First-principles data

Calculations on gaseous Mo(allyl)(CO)2⁺ (singlet, cation of: (allyl)dicarbonylmolybdenum) with ωB97M-V//ωB97X-D3(BJ) yield an electronic energy of the triplet relative to the singlet of 0.24 eV.

With ωB97M(2)//PBE0-D3(BJ), we obtain for the gas-phase reaction WI3 → WI2 + I (remark: not checked against measurements) a reaction enthalpy at 298 K of 299.6 kJ/mol.

With rev-vdW-DF2//r2SCAN+rVV10, we obtain for the etch step CCl4(g) → CCl3 (near the surface, with no covalent bond to it) + Cl (on 1 Hf), where the CCl3 is held as a cation (CCl4 breaking its C-Cl bond) on bare amorphous HfO2 (1.19 nm² cell) (remark: not checked against measurements; one patch of a glass that a learned potential made) an adsorption energy before reaction (negative if bound) of -0.73 eV and a reaction energy (from the separated reactants to the product) of -0.33 eV.

With HSE06 hybrid DFT, we obtain for interstitial F in amorphous In-Zn-O with an In/Zn atomic ratio of 1/5 (site of a threefold-coordinated fluoride anion at charge -1, F–Zn distances of 2.07, 2.10 and 2.31 Å, Fermi energy at the conduction band edge, with respect to ½F2) (remark: a learned potential made the glass; not checked against measurements; one site in one model) a formation energy (charge -1) of -2.50 eV.

With r2SCAN meta-GGA, we obtain for polar orthorhombic (Pca21) HfO2 with Lu on 6.25% of the cation sites and compensating vacancies on 1.56% of the O sites (stress-free, one quasi-random Hf30Lu2O63 cell, single domain, axis 1 the long one and 3 along the polarization as counted from fluorite) (remark: not checked against measurements) a piezoelectric constant e33 of -1.15 C/m², a piezoelectric constant e31 of -1.58 C/m², a piezoelectric constant e32 of -1.34 C/m², a piezoelectric constant e15 of -0.24 C/m² and a piezoelectric constant e24 of 0.60 C/m².

Calculations on one H2O molecule in vitreous InGaZnO4 (most stable location in one simulation box, center-to-nearest-atom distance in undisturbed glass: 2.01 Å, shortest contact: H···O 1.46 Å) with PBE0-D3(BJ) on r2SCAN+rVV10 geometries (remark: not checked against measurements; a learned potential made the glass; for the intact gas, which may also react with the glass) yield a solution energy (from the free gas, negative if bound) of -0.31 eV.

With optB88-vdW on rev-vdW-DF2 geometries, we obtain for an ordered monolayer of the thiol C7H8S (R-SH → RS* + ½ H2, R = benzyl) on bare Cu(111) (remark: not checked against measurements; without the metal adatoms that real thiolates bind; a small difference, which magnifies errors) a reaction energy per added molecule (on going from 3.64 to 4.55 per nm², negative if favourable) of -1.8 eV and a reaction energy per added molecule (on going from 4.55 to 5.21 per nm², negative if favourable) of 0.8 eV.

With r2SCAN meta-GGA, we obtain for a Zn atom (bonded to 5 O; 3.13 Å from the defect) at an O vacancy (charge 0; the missing O was bonded to 3 Ga; nearest metals Ga at 1.5 Å, Ga at 1.7 Å, Ga at 2.3 Å, Ga at 3.1 Å and Zn at 3.1 Å) in amorphous In-Ga-Zn oxide (In:Ga:Zn = 1:4:1) (remark: not checked against measurements; a learned potential made the glass; with the core hole its sign may differ) an initial-state Zn 1s binding-energy shift (relative to its element's mean in the defect-free film) of -0.20 eV and an initial-state Zn 1s binding-energy shift (relative to the same atom without the defect) of -0.07 eV.